Calculated properties

GGA-PBEsol predicts that KMgSbCl6 (space group P312) (remark: doubtful) has a hole mass (harmonic mean over directions) of 8.273 m_e.

HSE12s predicts that the (100) surface of HfTaC2 (space group P4/nmm) (6.4 Å film) has a calculated band gap of 0.00 eV.

LDA predicts that P replacing Se (next to 1 Sb and 2 Y) in K2YSbSe4 (space group P2/m) (1 in 16) has a calculated gap between filled and empty levels of 0.000 eV.

r2SCAN+D3(BJ)-ATM gives Sn replacing Zn (site 2 of 2) in CdHg2Zn2Te5 (space group P1) (1 in 6) a substitution energy of 1.18 eV.